DFT results

initially bare diamond(100), with symmetric dimers (2×1), after adsorbing 11.9 F per nm², reaction 1/2 F2(g) → F(surface), 1.01 nm² cell by r2SCAN+rVV10 (remark: this method missed its lab check on metals; r2SCAN+rVV10's magnetism here may be an artefact) → avg. reaction energy, zero to current coverage -3.87 eV, coverage-averaged reaction energy, 7.9 nm⁻² → this coverage -3.67 eV
gas-phase dissociative ionization e⁻ + Cu(OMe) → Cu + OCH3⁺ (rearranged) + 2 e⁻ by PBE0-D3(BJ)//ωB97X-D3(BJ) (remark: not checked against measurements) → thermochemical threshold at 0 K 9.60 eV
cyclo[C(CH3)CH2CH2CHCHCH] adsorbed on Mo(110) by rev-vdW-DF2 → ΔE_ZPE,ads -0.11 eV, q_ads (Bader) -1.04 e, Δφ on adsorption at 1.12 nm² per adsorbate -0.82 eV, highest harmonic vibrational frequency of the adsorbate 3049 cm⁻¹
elementary step TaI5* + SiI3* → TaI4* + SiI4* on Si-terminated TaSi2(10-12) by harmonic transition-state theory on RPBE//rev-vdW-DF2 (remark: close to its periodic image, so may depend on the cell's size; a lower path, on which other bonds change too, may exist; the barrier may be far too high, as the path may not begin at the reactant's lowest pose; further bonds break past the saddle) → lg(kf/s⁻¹) at 200 °C, site-normalised, unit coverages 3.3, lg(kf/s⁻¹) at 300 °C, site-normalised, unit coverages 5.0, lg(kf/s⁻¹) at 400 °C, site-normalised, unit coverages 6.2, log10 of the reverse rate constant in s⁻¹ at 300 °C, per site at unit coverages 5.1
rocksalt tantalum carbide, Ta-site Sn by r2SCAN (remark: not checked against measurements) → relaxation volume 4.2 Å^3, slope of the defect formation energy versus biaxial strain in the (001) plane (tensile positive) -145 meV/%, strain coefficient of the formation energy for uniaxial stress along [100], tension positive -62 meV/%
the gas-phase reaction PCl2(NHMe) → PCl2 + NHMe by ωB97M-V//PBE0-D3(BJ) (remark: not checked against measurements) → bond dissociation enthalpy at 298 K 328.5 kJ/mol, Gibbs free energy of reaction at 298 K and 1 bar 277 kJ/mol, Gibbs free energy of reaction at 500 K and 1 bar 241 kJ/mol, Gibbs free energy of reaction at 700 K and 1 bar 206 kJ/mol
amorphous In-Ga-Zn oxide (In:Ga:Zn = 5:1:6), In atom (bonded to 5 O; to 6 O without the defect; 2.78 Å from the defect) at an O vacancy (charge +2; the missing O was bonded to 4 In; nearest metals In at 1.8 Å, In at 2.2 Å, In at 2.2 Å, In at 2.8 Å and In at 3.6 Å) by LAK on r2SCAN geometries (remark: such values missed their lab check, which had only other elements; a learned potential made the glass; includes a lasting rearrangement of the glass) → quadrupole coupling constant C_Q of ¹¹⁵In 241 MHz
surface reaction CH3C(CH3)NC(CH3)(O)O_ads → CH3C(CH3)N_ads + CH3C(O)O_ads over Cu(111) by harmonic transition-state theory on RPBE//rev-vdW-DF2 → log10(kf/s⁻¹) at 200 °C 10.5, log10(kf/s⁻¹) at 300 °C 10.9, log10(kf/s⁻¹) at 400 °C 11.1, log10 of the reverse rate constant in s⁻¹ at 300 °C, per site at unit coverages -5.8